| crystal | case | method | remark | result |
|---|---|---|---|---|
| reaction Ni(CH2CHCH2)(Cp)* → Ni(CH2CHCH)(Cp)* + H* on Ni-terminated δ-Ni2Si(100) (axes b < a < c) precovered with 1.9 CH2CHCH2 per nm² | surface cell area 1.05 nm² | rev-vdW-DF2 | the layer rearranges into a higher form than its reference, and a lower one may exist | C-H bond length in the transition state (breaking bond) 1.98 Å; ν_imag of the transition state (magnitude, slab frozen) 185 cm⁻¹; net Bader charge of the adsorbate at the transition state -0.73 e; ΔZPE‡ (forward) -0.15 eV |
| surface reaction C5H5* + O* → cyclo[CCHCHCHCH]* + OH* over Rh(100) | - | rev-vdW-DF2 | - | C-H bond length in the transition state (breaking bond) 1.62 Å; H···O distance in the TS geometry (bond making) 1.08 Å; ν_imag of the transition state (magnitude, slab frozen) 233 cm⁻¹; net Bader charge of the adsorbate at the transition state -0.84 e; ΔZPE‡ (forward) -0.09 eV |
| conversion of the ring species cyclo[C(CHC)CHCHCHCH]* to cyclo[C(CC)CHCHCHCH]* with release of H* onto Al/Ru-terminated RuAl(110) | - | rev-vdW-DF2 | - | C-H bond length in the transition state (breaking bond) 1.67 Å; ν_imag of the transition state (magnitude, slab frozen) 857 cm⁻¹; net Bader charge of the adsorbate at the transition state -1.41 e; ΔZPE‡ (forward) -0.14 eV |
| the reaction Cu(CH3CH(CH2)CH3)* → Cu(CH3C(CH2)CH3)* + H* on Al/Cu-terminated η2-CuAl(001) (axes b < c < a) | - | rev-vdW-DF2 | the barrier may be too low, as DFT didn't follow the whole path | C-H bond length in the transition state (breaking bond) 1.47 Å; ν_imag of the transition state (magnitude, slab frozen) 751 cm⁻¹; net Bader charge of the adsorbate at the transition state -0.72 e; ΔZPE‡ (forward) -0.13 eV |
| *CH3 → *CH2 + *H on the Si/Ti-terminated Ti5Si3(0001) facet | - | rev-vdW-DF2 | the program warned about an electronic state | C-H bond length in the transition state (breaking bond) 1.54 Å; ν_imag of the transition state (magnitude, slab frozen) 923 cm⁻¹; ΔZPE‡ (forward) -0.18 eV |
| *CH2CHCHCH2 + *O → *CH2CHCHCH + *OH on Ir(100) | - | rev-vdW-DF2 | - | C-H bond length in the transition state (breaking bond) 1.47 Å; H···O distance in the TS geometry (bond making) 1.14 Å; ν_imag of the transition state (magnitude, slab frozen) 892 cm⁻¹; net Bader charge of the adsorbate at the transition state -0.83 e; ΔZPE‡ (forward) -0.21 eV |
| reaction Ti(CH3CH(CH3)O)4* → Ti(CH3CH(CH3)O)3(CH3C(CH3)O)* + H* on Si-terminated C54-TiSi2(111) precovered with 4.4 I per nm² | surface cell area 1.82 nm² | rev-vdW-DF2 | - | C-H bond length in the transition state (breaking bond) 1.91 Å; ν_imag of the transition state (magnitude, slab frozen) 208 cm⁻¹; net Bader charge of the adsorbate at the transition state -0.03 e; ΔZPE‡ (forward) -0.15 eV |
| the reaction cyclo[C(CH2O)CHCHCHCH]* + O* → cyclo[C(CHO)CHCHCHCH]* + OH* on Pt(111) | - | rev-vdW-DF2 | - | C-H bond length in the transition state (breaking bond) 1.29 Å; H···O distance in the TS geometry (bond making) 1.30 Å; ν_imag of the transition state (magnitude, slab frozen) 1172 cm⁻¹; net Bader charge of the adsorbate at the transition state -0.70 e; ΔZPE‡ (forward) -0.16 eV |